Calculations on the neutral H interstitial (Hᵢ) in lithium manganese dioxide (LiMnO₂) (Fddd, no. 70) (32-atom supercell) with WC yield a net μ_spin per cell of 1 μB and a largest atomic spin magnetic moment of 4.222 μB.
With GGA-PBEsol, we obtain for Cs₂Y₂Hg₂Se₃S₃ (Cm, no. 8) a formation energy per atom of -1.30 eV/atom.
Calculations on the (100) surface of HfZrO4 (P21) (10.2 Å film) with SevenNet-l3i5 (machine-learned potential) yield a surface energy per unit area of 1.47 J m-2.
With MACE-MPA-0+D3(BJ) (machine-learned potential), we obtain for a two-dimensional crystal of Bi₃SbTe₆ (Cm, no. 8) (N = 2 layers) a cleavage energy of 0.48 J m-2.